* a-InGaZnO4, In atom (bonded to 5 O; 3.43 Å from the defect) at interstitial H (charge -1; as H on metal; nearest metals Zn at 1.7 Å, Ga at 1.7 Å, Ga at 3.1 Å, In at 3.4 Å and In at 3.4 Å): r²SCAN (remark: such values missed their lab check, which had only other elements; a learned potential made the glass; usually not the lowest form at this charge; includes a lasting rearrangement of the glass) ¹¹⁵In nuclear quadrupole coupling constant (C_Q) 250 MHz, quadrupolar asymmetry parameter ηQ 0.44